When Tl4BSe3Br [R3m] is calculated with r²SCAN, the electronic permittivity by r2SCAN is 6.67. When AlBeCoTi [F$\bar{4}$3m] (temperature: 300, doping: 20) is calculated with a relaxation time of 10 fs in r²SCAN, the peak power factor with electrons at 300 K for 10 fs is 20.7 μW/(cm K²) and the peak power factor with holes at 300 K for 10 fs is 47.4 μW/(cm K²). We ran r²SCAN, for the best-conducting or the mean polarisation on MgPd4Al2Si [P4/mmm] and found that its energy of the lowest plasmon for the best-conducting or the mean polarisation is 17.99 eV. We ran HSE06 with spin-orbit coupling on TlSr$_{2}$N [Cmcm] and found that its band gap by HSE06 with spin-orbit coupling is 0.00 eV. We ran HSE06 with spin-orbit coupling on CdCaNa$_{2}$As$_{2}$ [Pmc2$_{1}$] and found that its Rashba coefficient of the valence edge in HSE06 is 0.98 eV Å, its overall share of the conduction edge's spins on one axis in HSE06 is 61 %, its excess of the least direct gap over the band gap with spin-orbit coupling in HSE06 is 0.00 eV, its overall share of the valence edge's spins on one axis in HSE06 is 100 % and its valley splitting of the valence edge in HSE06 is 0.000 meV. We ran r²SCAN+rVV10, at 0 K, by one route on potassium metasilicate (K$_{2}$SiO$_{3}$) [Cmcm] and found that its spontaneous polarisation is 0.0 μC/cm². We ran r²SCAN on ThCdSe$_{3}$ [Cmcm] and found that its density is 7.45 g/cm³, its energy above competing phases is 31 meV/atom and its cohesive energy is 4.41 eV/atom. When Sb$_{2}$SiS$_{4}$F$_{4}$ [C2] is calculated with r²SCAN+rVV10, the formation energy is -1.64 eV/atom. When Pb$_{2}$BaAs$_{2}$ [P$\bar{3}$m1] is calculated with r²SCAN+rVV10, the density is 7.14 g/cm³, the energy above competing phases is 21 meV/atom and the cohesive energy is 3.59 eV/atom. We ran strained cells' levels (r²SCAN, without spin-orbit coupling) on antiperovskite BiSr$_{3}$N and found that its holes' deformation potential is 2.6 eV. We ran HSE06 on CsRbBr6 [I422] and found that its theoretical least direct gap is 3.11 eV. We ran HSE06 on Tm2O2Se [I4/mmm] (remark: 4f levels left out) and found that its theoretical least direct gap is 3.42 eV. When cubic zinc dioxide is calculated with r²SCAN, the density-of-states mass of the electrons is 10.31 mₑ, the electron mass in the lightest direction is 1.95 mₑ, the electron mass in the heaviest direction is 1.95 mₑ, the electrons' distance to the next band at their edge is 0.95 eV, the density-of-states mass of the holes is 2.76 mₑ and the hole mass in the lightest direction is 1.24 mₑ. When In$_{6}$Te$_{2}$Se$_{7}$ [P31m] is calculated with PBE, the density is 5.20 g/cm³, the energy above competing phases is 32 meV/atom and the cohesive energy is 2.93 eV/atom. We ran r²SCAN on Co$_{4}$LaSi$_{3}$P$_{9}$ [R3] and found that its volume is 14.2 Å³/atom. We ran PBEsol on LuAl2B6 [P6/mmm] and found that its formation energy is -0.29 eV/atom. We ran a symmetry test for piezoelectricity on NaLaSe2 [R-3m] and found that its size of the longitudinal piezoelectric coefficient d along c is 0.0 pC/N, its largest coupling of a longitudinal thickness vibration is 0.0 %, its largest longitudinal piezoelectric strain coefficient is 0.0 pC/N, its largest longitudinal piezoelectric stress coefficient is 0.00 C/m², its largest transverse coefficient e31,f of a clamped film is 0.00 C/m² and its largest longitudinal piezoelectric voltage coefficient is 0 mV m/N. When Tl4ICl3 [Im-3m] is calculated with HSE06, the theoretical least direct gap is 2.25 eV. When TaScCaN$_{3}$ [P3m1] is calculated with r²SCAN+rVV10, the width of the clear window above the lowest plasmon is 0.00 eV, the width of the hyperbolic range of photon energy is 0.66 eV, the chroma C* is 16, the lightness L* is 62, the redness a* is 6 and the yellowness b* is 15. When ZnBaLi$_{8}$ [R$\bar{3}$m] is calculated with r²SCAN, the density is 1.76 g/cm³, the cohesive energy is 1.60 eV/atom and the states at Fermi level is 0.577 per eV per atom. We ran r²SCAN on ZnMo$_{3}$Ti$_{4}$ [P4/mmm] and found that its volume is 15.7 Å³/atom. When GaCuSi$_{2}$P$_{4}$ [Pmn2$_{1}$] is calculated with r²SCAN, the density is 3.54 g/cm³ and the cohesive energy is 4.03 eV/atom. We ran r²SCAN on SnCs$_{4}$SiP$_{4}$ [P$\bar{4}$2m] and found that its electronic permittivity by r2SCAN is 5.33. When scheelite-type lead tungsten oxide is calculated with r²SCAN, of the electrons alone, at long wavelengths, the refractive index is 2.140 and the birefringence is 0.062. Measurements on PbWO4 (I41/a) find a refractive index of 2.36 (scheelite, single crystal, at 420 nm, higher of two principal indices) and a size of the birefringence of 0.08 (stolzite, at 589 nm).